{"formula": "pristine (0001) facet of β-phase Si₃N₄", "case": "F atom (in F4W; bonded to W, and to Si of the surface) of reacted WF6 (split into F4W (on N and Si) and 2 × F (on Si)), adsorption density 0.67 nm⁻²", "xc": "PBEsol ΔSCF on r²SCAN+rVV10 geometries", "remark": "its lab check passed, but had no case like this; the surface is metastable, as it has a lower form; other products may be lower", "F 1s binding energy (referenced to the vacuum level of the adsorbate-free surface, calibrated to one measured line) [eV]": 693.29}
{"formula": "amorphous Al₂O₃ with a surface fluorine density of 7.2 nm⁻²", "case": "surface F atom (bonded to Al, and to Al of the adsorbate; 0.4 Å above the adsorbate-free surface's top heavy atom) beside intact adsorbed AlMe3, adsorption density 0.90 nm⁻²", "xc": "r²SCAN ΔSCF on r²SCAN+rVV10 geometries", "remark": "its lab check passed, but had no case like this; one small patch, and a learned potential made the glass; the surface is metastable, as it has a lower form; partly dissociated, with a bond stretched by over 18%; at best metastable, as a reacted form is lower; a bond of the surface opens", "F 1s binding energy (referenced to the vacuum level of the adsorbate-free surface, calibrated to one measured line) [eV]": 693.80}
{"formula": "gaseous tantalum pentafluoride (TaF5)", "case": "F atom (bonded to Ta; F-Ta 1.84 Å; one of 3 alike), isolated gas-phase molecule", "xc": "HSE06 ΔSCF on r²SCAN+rVV10 geometries", "remark": "its lab check passed, but lacked some of these elements", "F 1s core ionization energy (vacuum-level reference, calibrated using one measured peak) [eV]": 693.48, "F 1s core-level shift with respect to H-bound F in gaseous HF [eV]": -0.83}
{"formula": "half-monolayer (2×1) phase of O in triply coordinated sites on Mo(110)", "case": "F atom (bonded to 2 Mo of the surface; F-surface Mo 2.08 to 2.20 Å) of reacted NF3 (split into N (on Mo) and 3 × F (on Mo)), adsorption density 0.89 nm⁻²", "xc": "RPBE ΔSCF on r²SCAN+rVV10 geometries", "remark": "its lab check passed, but had no case like this; other products may be lower", "F 1s core-electron binding energy (CEBE) from E_F on a scale anchored to one measured line [eV]": 683.47}
{"formula": "2×1-reconstructed Si(100) slab with both atoms of every dimer singly H-terminated", "case": "F atom (in F2Si; bonded to Si; one of 2 alike) of reacted SiF2 (inserted into a surface Si-Si bond), adsorption density 0.85 nm⁻²", "xc": "r²SCAN ΔSCF on r²SCAN+rVV10 geometries", "remark": "its lab check passed, but had no case like this; other products may be lower", "F 1s binding energy (referenced to the vacuum level of the adsorbate-free surface, calibrated to one measured line) [eV]": 690.79}
{"formula": "amorphous HfO₂ bearing 6.7 OH groups per square nanometer", "case": "F atom (bonded to Hf; accepting an H bond from O) of intact adsorbed HfF4, adsorption density 0.84 nm⁻²", "xc": "PBEsol ΔSCF on r²SCAN+rVV10 geometries", "remark": "its lab check passed, but had no case like this; one small patch, and a learned potential made the glass", "F 1s binding energy (referenced to the vacuum level of the adsorbate-free surface, calibrated to one measured line) [eV]": 689.32}
{"formula": "α-cristobalite-type SiO₂(101) with 4.9 CH₃/nm² attached to surface silicon atoms", "case": "F atom (in ClF, which has no bond to the surface; bonded to Cl) of reacted ClF3 (split into ClF (with no bond to the surface), CH3F (with CH3 from the slab, with no bond to the surface) and F (on Si)), adsorption density 0.61 nm⁻²", "xc": "r²SCAN ΔSCF on r²SCAN+rVV10 geometries", "remark": "its lab check passed, but had no case like this; other products may be lower; less sure, as electrons probably drifted into a level that the hole pulls down", "F 1s binding energy (referenced to the vacuum level of the adsorbate-free surface, calibrated to one measured line) [eV]": 692.15}
{"formula": "(111) surface of TiN with a full oxygen overlayer where the next nitrogen layer would lie and hydrogen on every third oxygen atom", "case": "F atom (in F4S, which has no bond to the surface; bonded to S; one of 2 alike) of reacted SF6 (split into F4S (with no bond to the surface) and 2 × F (on Ti)), adsorption density 1.08 nm⁻²", "xc": "PBEsol ΔSCF on r²SCAN+rVV10 geometries", "remark": "its lab check passed, but had no case like this; an idealized termination; other products may be lower; a charge-transfer final state, so the main line may lie higher", "F 1s core-electron binding energy (CEBE) from E_F on a scale anchored to one measured line [eV]": 687.34}
{"formula": "OH-terminated m-ZrO₂(-111) (4.5 bridging OH nm⁻²)", "case": "F atom (bonded to Zr of the surface; one of 2 alike) of reacted XeF2 (split into Xe (with no bond to the surface) and 2 × F (on Zr)), adsorption density 0.75 nm⁻²", "xc": "PBEsol ΔSCF on r²SCAN+rVV10 geometries", "remark": "its lab check passed, but had no case like this; other products may be lower", "F 1s binding energy (referenced to the vacuum level of the adsorbate-free surface, calibrated to one measured line) [eV]": 688.32}
{"formula": "gaseous trifluoroacetylacetone (enol) (Htfac)", "case": "F atom (bonded to C; one of 3 alike), isolated gas-phase molecule", "xc": "RPBE ΔSCF on r²SCAN+rVV10 geometries", "F 1s core ionization energy (vacuum-level reference, calibrated using one measured peak) [eV]": 693.73, "F 1s core-level shift with respect to H-bound F in gaseous HF [eV]": -0.58}
{"formula": "4H-SiC(0001), with one OH on each top Si atom", "case": "F atom (bonded to Hf) of intact adsorbed HfF4, coverage 1.02 per nm²", "xc": "PBEsol ΔSCF on r²SCAN+rVV10 geometries", "remark": "its lab check passed, but had no case like this; an idealized termination", "F 1s binding energy (referenced to the vacuum level of the adsorbate-free surface, calibrated to one measured line) [eV]": 688.78}
{"formula": "bare (10-10) face of AlN", "case": "F atom (bonded to Si, and to Al of the surface; one of 2 alike) of intact adsorbed SiF4, adsorption density 1.08 nm⁻²", "xc": "r²SCAN ΔSCF on r²SCAN+rVV10 geometries", "remark": "its lab check passed, but had no case like this; at best metastable, as a reacted form is lower; less sure, as electrons probably drifted into a level that the hole pulls down", "F 1s binding energy (referenced to the vacuum level of the adsorbate-free surface, calibrated to one measured line) [eV]": 694.57}
{"formula": "SiO2 on the polar faces of 4H-SiC", "case": "added F atom (bonded to 1 C at 1.33 Å; 1.7 Å into the amorphous SiO2 from the interface at the Si face (0001) of 4H-SiC) at a C dangling bond (backed by three Si, a C adatom over a second-layer C) with added F (charge 0; 1.1 Å into the amorphous SiO2 from the interface at the Si face (0001) of 4H-SiC) in a stack", "xc": "PBEsol ΔSCF on HSE06 geometries", "remark": "atoms' shifts narrowly missed their lab check; one small model of the interface", "binding energy of the fluorine 1s core level from the top of the 4H-SiC valence band, calibrated using one experimental line [eV]": 684.82}
{"formula": "bare (110) face of RuAl", "case": "F atom (in F5Mo; bonded to Mo) of reacted MoF6 (split into F5Mo (on Al and Ru) and F (on Al and Ru)), adsorption density 1.00 nm⁻²", "xc": "r²SCAN ΔSCF on r²SCAN+rVV10 geometries", "remark": "its lab check passed, but had no case like this; other products may be lower", "F 1s core-electron binding energy (CEBE) from E_F on a scale anchored to one measured line [eV]": 684.20}
{"formula": "(0001) face of ruthenium with 25% of its hcp hollows filled by oxygen in a 2×2 superstructure", "case": "F atom (in C4F5; bonded to C; F-C 1.39 Å; one of 3 alike) of reacted hexafluorobutadiene (split into F (on Ru) and C4F5 (on O and Ru)), adsorption density 0.99 nm⁻²", "xc": "PBEsol ΔSCF on r²SCAN+rVV10 geometries", "remark": "its lab check passed, but had no case like this; other products may be lower", "F 1s core-electron binding energy (CEBE) from E_F on a scale anchored to one measured line [eV]": 685.30}
{"formula": "clean Si-Co-Si trilayer-terminated CoSi₂(111)", "case": "F atom (bonded to C; one of 3 alike) of intact adsorbed CF3, adsorption density 0.91 nm⁻²", "xc": "r²SCAN ΔSCF on r²SCAN+rVV10 geometries", "remark": "its lab check passed, but had no case like this; at best metastable, as a reacted form is lower", "F 1s core-electron binding energy (CEBE) from E_F on a scale anchored to one measured line [eV]": 686.28}
{"formula": "fluorinated wurtzite ZnO(10-10), with 11.9 F per nm²", "case": "surface F atom (bonded to 3 Zn; 3.2 Å below the adsorbate-free surface's top heavy atom) beside reacted HCOOH (split into CHO2 (on Zn) and H (on O)), adsorption density 0.75 nm⁻²", "xc": "PBEsol ΔSCF on r²SCAN+rVV10 geometries", "remark": "its lab check passed, but had no case like this; the surface is metastable, as it has a lower form; other products may be lower", "F 1s binding energy (referenced to the vacuum level of the adsorbate-free surface, calibrated to one measured line) [eV]": 691.14}
{"formula": "bare Co(0001)", "case": "F atom (in F5Mo; bonded to Mo) of reacted MoF6 (split into F5Mo (on Co) and F (on Co)), coverage 1.19 per nm²", "xc": "PBEsol ΔSCF on r²SCAN+rVV10 geometries", "remark": "its lab check passed, but had no case like this; other products may be lower", "F 1s core-electron binding energy (CEBE) from E_F on a scale anchored to one measured line [eV]": 683.70}
{"formula": "bare NiSi(010), in the setting Pnma, whose b is the shortest axis", "case": "F atom (in F5W; bonded to W, and to Si of the surface) of reacted WF6 (split into F5W (on Si) and F (on Si)), coverage 0.89 per nm²", "xc": "r²SCAN ΔSCF on r²SCAN+rVV10 geometries", "remark": "its lab check passed, but had no case like this; the thin slab distorts; the surface is metastable, as it has a lower form; other products may be lower", "F 1s core-electron binding energy (CEBE) from E_F on a scale anchored to one measured line [eV]": 686.08}
{"formula": "bare (110) face of NiAl", "case": "F atom (bonded to Ti, and to Al of the surface; one of 3 alike) of intact adsorbed TiF4, adsorption density 1.08 nm⁻²", "xc": "PBEsol ΔSCF on r²SCAN+rVV10 geometries", "remark": "its lab check passed, but had no case like this", "F 1s core-electron binding energy (CEBE) from E_F on a scale anchored to one measured line [eV]": 685.17}
{"formula": "clean C54 TiSi₂(001) surface", "case": "F atom (bonded to Ti of the surface) of reacted octafluorocyclobutane (split into F (on Ti), C4F5 (on Ti) and 2 × F (on Si and Ti)), adsorption density 0.64 nm⁻²", "xc": "PBEsol ΔSCF on r²SCAN+rVV10 geometries", "remark": "its lab check passed, but had no case like this; the thin slab distorts; the surface is metastable, as it has a lower form; other products may be lower", "F 1s core-electron binding energy (CEBE) from E_F on a scale anchored to one measured line [eV]": 683.64}
{"formula": "clean Al(111) surface", "case": "F atom (in F5W; bonded to W, and to Al of the surface; one of 2 alike) of reacted WF6 (split into F5W (on Al) and F (on Al)), adsorption density 0.91 nm⁻²", "xc": "RPBE ΔSCF on r²SCAN+rVV10 geometries", "remark": "its lab check passed, but had no case like this; other products may be lower", "F 1s core-electron binding energy (CEBE) from E_F on a scale anchored to one measured line [eV]": 684.70}
{"formula": "Si(001) with an overlayer of Si₄O₅N₂", "case": "added F atom (bonded to 1 Si at 1.64 Å; 0.9 Å into the Si from the interface) at a Si dangling bond (backed by three Si, a centre of the Pb family) with added F (charge 0; 0.9 Å into the Si from the interface) in a stack", "xc": "r²SCAN ΔSCF on HSE06 geometries", "remark": "atoms' shifts narrowly missed their lab check; one small model of the interface", "F 1s binding energy relative to the Si valence band maximum, calibrated to one experimental peak [eV]": 685.20}
{"formula": "clean Cu(111) surface", "case": "F atom (bonded to 3 Cu of the surface; one of 2 alike) of reacted NF3 (split into FN (on Cu) and 2 × F (on Cu)), adsorption density 1.14 nm⁻²", "xc": "PBEsol ΔSCF on r²SCAN+rVV10 geometries", "remark": "its lab check passed, but had no case like this; other products may be lower", "F 1s core-electron binding energy (CEBE) from E_F on a scale anchored to one measured line [eV]": 683.08}
{"formula": "gaseous hexafluoroethane (C2F6)", "case": "F atom (bonded to C; one of 6 alike), isolated gas-phase molecule", "xc": "RPBE ΔSCF on r²SCAN+rVV10 geometries", "F 1s core ionization energy (vacuum-level reference, calibrated using one measured peak) [eV]": 694.88, "F 1s core-level shift with respect to H-bound F in gaseous HF [eV]": 0.57}
{"formula": "Si₀.₅Ge₀.₅(100)-(2×1):H with one H per dimer atom", "case": "F atom (in C5H3F6O2; bonded to C; one of 6 alike) of reacted hexafluoroacetylacetone (enol) (turned into C5H3F6O2 (with H from the slab, on Si)), adsorption density 0.82 nm⁻²", "xc": "r²SCAN ΔSCF on r²SCAN+rVV10 geometries", "remark": "its lab check passed, but had no case like this; one random arrangement of the alloy; other products may be lower", "F 1s binding energy (referenced to the vacuum level of the adsorbate-free surface, calibrated to one measured line) [eV]": 692.79}
{"formula": "clean Rh(111) surface", "case": "F atom (bonded to C; one of 3 alike) of intact adsorbed CF3COOH, adsorption density 1.01 nm⁻²", "xc": "r²SCAN ΔSCF on r²SCAN+rVV10 geometries", "remark": "its lab check passed, but had no case like this", "F 1s core-electron binding energy (CEBE) from E_F on a scale anchored to one measured line [eV]": 687.03}